An In atom (neighbours O at 2.12, 2.14, 2.16, 2.16 and 2.43 Å; nearest metal Ga at 3.06 Å; 2.77 Å from the defect) at an O vacancy holding one H (charge 0; as H on metal; the missing O was bonded to 1 In, 1 Ga and 1 Zn; nearest metals Ga at 1.9 Å, In at 2.0 Å, Zn at 2.3 Å, In at 2.8 Å and Ga at 3.0 Å) in amorphous In-Ga-Zn oxide (In:Ga:Zn = 3:2:1) was studied in HSE06 on r²SCAN geometries (remark: not checked against measurements; a learned potential made the glass; it may ionize in a larger cell; this method's Ga and In couplings were 30 to 70% too small in two measured radicals; the isotropic part lacks core polarization; this form is never the stable one in HSE06), where its isotropic hyperfine constant A_iso of ¹¹⁵In equals 847 MHz, its ¹¹⁵In hyperfine interaction along the principal axis of weakest coupling equals 820 MHz, its ¹¹⁵In hyperfine interaction along the principal axis of second-strongest coupling equals 823 MHz and its A_max(¹¹⁵In) (hyperfine principal value of largest magnitude) equals 898 MHz. An In atom (neighbours O at 2.04, 2.05, 2.05 and 2.15 Å; nearest metal Ga at 3.10 Å; 4.89 Å from the defect) at an O vacancy (charge +1; the missing O was bonded to 1 In and 2 Ga; nearest metals In at 1.9 Å, Ga at 1.9 Å, Ga at 2.3 Å, Ga at 3.1 Å and Ga at 3.7 Å) in a-In-Ga-O (cation ratio In:Ga = 1:2) was studied in HSE06 on r²SCAN geometries (remark: not checked against measurements; a learned potential made the glass; this method's Ga and In couplings were 30 to 70% too small in two measured radicals; the isotropic part lacks core polarization; this form is never the stable one in HSE06), where its isotropic hyperfine constant A_iso of ¹¹⁵In equals 93.0 MHz, its ¹¹⁵In hyperfine interaction along the principal axis of weakest coupling equals 91.0 MHz, its ¹¹⁵In hyperfine interaction along the principal axis of second-strongest coupling equals 91.0 MHz and its A_max(¹¹⁵In) (hyperfine principal value of largest magnitude) equals 96.0 MHz. An In atom (neighbours O at 2.05, 2.14, 2.17, 2.22 and 2.27 Å; nearest metal In at 3.22 Å; 4.26 Å from the defect) at an O vacancy (charge +1; the missing O was bonded to 3 In and 1 Ga; nearest metals In at 1.5 Å, In at 2.1 Å, In at 2.4 Å, Ga at 2.8 Å and In at 3.6 Å) in InGaZnO4 quenched into the amorphous state at 270 K ps⁻¹ was studied in DFT-r2SCAN (remark: not checked against measurements; a learned potential made the glass; this method's Ga and In couplings were 30 to 70% too small in two measured radicals; the isotropic part lacks core polarization; this form is never the stable one in HSE06), where its isotropic hyperfine constant A_iso of ¹¹⁵In equals 169 MHz, its ¹¹⁵In hyperfine interaction along the principal axis of weakest coupling equals 164 MHz, its ¹¹⁵In hyperfine interaction along the principal axis of second-strongest coupling equals 165 MHz and its A_max(¹¹⁵In) (hyperfine principal value of largest magnitude) equals 176 MHz. An In atom (neighbours O at 2.13, 2.14, 2.15, 2.15, 2.27 and 2.36 Å; nearest metal Zn at 3.08 Å; 6.1 Å from the defect) at an O vacancy holding one H (charge 0; as H on metal; the missing O was bonded to 4 Zn; nearest metals Zn at 1.7 Å, Zn at 1.8 Å, Zn at 2.3 Å, Zn at 3.2 Å and Zn at 3.4 Å) in amorphous In-Zn oxide (In:Zn = 1:2) was studied in DFT-r2SCAN (remark: not checked against measurements; a learned potential made the glass; this method's Ga and In couplings were 30 to 70% too small in two measured radicals; the isotropic part lacks core polarization; this form is never the stable one in HSE06), where its isotropic hyperfine constant A_iso of ¹¹⁵In equals 33.3 MHz, its ¹¹⁵In hyperfine interaction along the principal axis of weakest coupling equals 32.7 MHz, its ¹¹⁵In hyperfine interaction along the principal axis of second-strongest coupling equals 33.0 MHz and its A_max(¹¹⁵In) (hyperfine principal value of largest magnitude) equals 34.4 MHz. Within DFT-r2SCAN, an In atom (neighbours O at 2.08, 2.11, 2.12, 2.13 and 2.19 Å; nearest metal Ga at 3.07 Å; 4.79 Å from the defect) at an O vacancy (charge +1; the missing O was bonded to 2 In and 1 Ga; nearest metals Ga at 1.6 Å, In at 2.0 Å, Zn at 3.2 Å, Zn at 3.3 Å and In at 3.3 Å) in amorphous indium gallium zinc oxide with an atomic ratio of In:Ga:Zn = 5:1:6 (remark: not checked against measurements; a learned potential made the glass; this method's Ga and In couplings were 30 to 70% too small in two measured radicals; the isotropic part lacks core polarization; this form is never the stable one in HSE06) is found to have an isotropic hyperfine constant A_iso of ¹¹⁵In of 24.7 MHz, a ¹¹⁵In hyperfine interaction along the principal axis of weakest coupling of 22.0 MHz, a ¹¹⁵In hyperfine interaction along the principal axis of second-strongest coupling of 22.8 MHz and an A_max(¹¹⁵In) (hyperfine principal value of largest magnitude) of 29.2 MHz. An In atom (neighbours O at 2.13, 2.14, 2.16, 2.20, 2.31 and 2.43 Å; nearest metal Zn at 3.11 Å; 4.53 Å from the defect) at an O vacancy (charge +1; the missing O was bonded to 3 In and 1 Zn; nearest metals In at 2.1 Å, In at 2.5 Å, Zn at 2.6 Å, In at 2.9 Å and Zn at 3.4 Å) in a-In-Zn-O (cation ratio In:Zn = 1:1) was studied in LAK on r²SCAN geometries (remark: not checked against measurements; a learned potential made the glass; it may ionize in a larger cell; the isotropic part lacks core polarization; this form is never the stable one in HSE06), where its isotropic hyperfine constant A_iso of ¹¹⁵In equals 83.0 MHz, its ¹¹⁵In hyperfine interaction along the principal axis of weakest coupling equals 80.0 MHz, its ¹¹⁵In hyperfine interaction along the principal axis of second-strongest coupling equals 81.0 MHz and its A_max(¹¹⁵In) (hyperfine principal value of largest magnitude) equals 89.0 MHz. Within DFT-r2SCAN, an In atom (neighbours O at 2.13, 2.13, 2.17, 2.21 and 2.23 Å; H at 1.87 Å; nearest metal Ga at 3.12 Å; 1.87 Å from the defect) at interstitial H (charge 0; as H on metal; nearest metals Zn at 1.7 Å, In at 1.9 Å, In at 2.8 Å, Zn at 2.9 Å and Zn at 3.0 Å) in amorphous indium gallium zinc oxide with an atomic ratio of In:Ga:Zn = 3:1:2 (remark: a learned potential made the glass; the structure isn't a minimum in HSE06; this method's Ga and In couplings were 30 to 70% too small in two measured radicals; the isotropic part lacks core polarization; this form is never the stable one in HSE06) is found to have an isotropic hyperfine constant A_iso of ¹¹⁵In of -36.0 MHz, a ¹¹⁵In hyperfine interaction along the principal axis of weakest coupling of 4.0 MHz, a ¹¹⁵In hyperfine interaction along the principal axis of second-strongest coupling of -53.0 MHz and an A_max(¹¹⁵In) (hyperfine principal value of largest magnitude) of -58.0 MHz. An In atom (neighbours O at 2.06, 2.08, 2.10 and 2.27 Å; nearest metal Ga at 3.02 Å; 1.94 Å from the defect) at an O vacancy (charge +1; the missing O was bonded to 1 In and 2 Ga; nearest metals Ga at 1.7 Å, In at 1.9 Å, Ga at 2.3 Å, Ga at 3.2 Å and Ga at 3.4 Å) in a-In-Ga-O (cation ratio In:Ga = 1:5) was studied in LAK on r²SCAN geometries (remark: not checked against measurements; a learned potential made the glass; the isotropic part lacks core polarization; this form is never the stable one in HSE06), where its isotropic hyperfine constant A_iso of ¹¹⁵In equals 1074 MHz, its ¹¹⁵In hyperfine interaction along the principal axis of weakest coupling equals 1019 MHz, its ¹¹⁵In hyperfine interaction along the principal axis of second-strongest coupling equals 1028 MHz and its A_max(¹¹⁵In) (hyperfine principal value of largest magnitude) equals 1174 MHz. Within LAK on r²SCAN geometries, an In atom (neighbours O at 2.07, 2.12 and 2.15 Å; nearest metal Ga at 3.15 Å; 1.52 Å from the defect) with the most spin in its sphere at an O vacancy (charge +1; the missing O was bonded to 2 In and 1 Zn; nearest metals In at 1.5 Å, In at 2.5 Å, Zn at 2.7 Å, Ga at 3.2 Å and In at 3.5 Å) in amorphous In-Ga-Zn oxide (In:Ga:Zn = 3:1:1) (remark: not checked against measurements; a learned potential made the glass; the isotropic part lacks core polarization; this form is never the stable one in HSE06) is found to have an isotropic hyperfine constant A_iso of ¹¹⁵In of 6808 MHz, a ¹¹⁵In hyperfine interaction along the principal axis of weakest coupling of 6697 MHz, a ¹¹⁵In hyperfine interaction along the principal axis of second-strongest coupling of 6703 MHz and an A_max(¹¹⁵In) (hyperfine principal value of largest magnitude) of 7024 MHz. Within HSE06 on r²SCAN geometries, an In atom (neighbours O at 2.03, 2.05, 2.08 and 2.10 Å; nearest metal Zn at 3.00 Å; 5.07 Å from the defect) at an O vacancy (charge +1; the missing O was bonded to 3 Zn; nearest metals Zn at 1.9 Å, Zn at 1.9 Å, Zn at 2.5 Å, Zn at 3.0 Å and Zn at 3.0 Å) in amorphous indium gallium zinc oxide with an atomic ratio of In:Ga:Zn = 1:1:4 (remark: not checked against measurements; a learned potential made the glass; it may ionize in a larger cell; this method's Ga and In couplings were 30 to 70% too small in two measured radicals; the isotropic part lacks core polarization; this form is never the stable one in HSE06) is found to have an isotropic hyperfine constant A_iso of ¹¹⁵In of 214 MHz, a ¹¹⁵In hyperfine interaction along the principal axis of weakest coupling of 211 MHz, a ¹¹⁵In hyperfine interaction along the principal axis of second-strongest coupling of 212 MHz and an A_max(¹¹⁵In) (hyperfine principal value of largest magnitude) of 219 MHz. An In atom (neighbours O at 2.09, 2.09, 2.11, 2.19 and 2.24 Å; nearest metal Zn at 3.09 Å; 2.74 Å from the defect) at interstitial H (charge 0; as unbonded H; nearest metals Zn at 2.3 Å, Ga at 2.5 Å, Zn at 2.7 Å, Ga at 2.7 Å and In at 2.7 Å) in amorphous indium gallium zinc oxide with an atomic ratio of In:Ga:Zn = 1:2:1 was studied in LAK on r²SCAN geometries (remark: a learned potential made the glass; the isotropic part lacks core polarization; this form is never the stable one in HSE06), where its isotropic hyperfine constant A_iso of ¹¹⁵In equals -71.4 MHz, its ¹¹⁵In hyperfine interaction along the principal axis of weakest coupling equals -69.7 MHz, its ¹¹⁵In hyperfine interaction along the principal axis of second-strongest coupling equals -71.6 MHz and its A_max(¹¹⁵In) (hyperfine principal value of largest magnitude) equals -72.8 MHz. An In atom (neighbours O at 2.09, 2.16, 2.18, 2.24 and 2.34 Å; H at 2.20 Å; nearest metal Zn at 2.91 Å; 2.09 Å from the defect) at an O vacancy holding one H (charge 0; as H on metal; the missing O was bonded to 1 In, 1 Ga and 2 Zn; nearest metals Zn at 1.9 Å, Ga at 2.0 Å, In at 2.1 Å, Zn at 2.3 Å and Zn at 3.4 Å) in amorphous indium gallium zinc oxide with an atomic ratio of In:Ga:Zn = 1:1:2 was studied in HSE06 on r²SCAN geometries (remark: not checked against measurements; a learned potential made the glass; it may ionize in a larger cell; this method's Ga and In couplings were 30 to 70% too small in two measured radicals; the isotropic part lacks core polarization; this form is never the stable one in HSE06), where its isotropic hyperfine constant A_iso of ¹¹⁵In equals 91.0 MHz, its ¹¹⁵In hyperfine interaction along the principal axis of weakest coupling equals 88.0 MHz, its ¹¹⁵In hyperfine interaction along the principal axis of second-strongest coupling equals 89.0 MHz and its A_max(¹¹⁵In) (hyperfine principal value of largest magnitude) equals 96.0 MHz. An In atom (neighbours O at 2.09, 2.21, 2.25, 2.33 and 2.35 Å; nearest metal Ga at 3.15 Å; 2.07 Å from the defect) with the most spin in its sphere at an O vacancy (charge +1; the missing O was bonded to 3 In; nearest metals In at 2.0 Å, In at 2.1 Å, In at 2.5 Å, Ga at 3.4 Å and In at 3.4 Å) in amorphous In-Ga oxide (In:Ga = 1:1) was studied in HSE06 on r²SCAN geometries (remark: not checked against measurements; a learned potential made the glass; this method's Ga and In couplings were 30 to 70% too small in two measured radicals; the isotropic part lacks core polarization; this form is never the stable one in HSE06), where its isotropic hyperfine constant A_iso of ¹¹⁵In equals 4150 MHz, its ¹¹⁵In hyperfine interaction along the principal axis of weakest coupling equals 4060 MHz, its ¹¹⁵In hyperfine interaction along the principal axis of second-strongest coupling equals 4061 MHz and its A_max(¹¹⁵In) (hyperfine principal value of largest magnitude) equals 4329 MHz.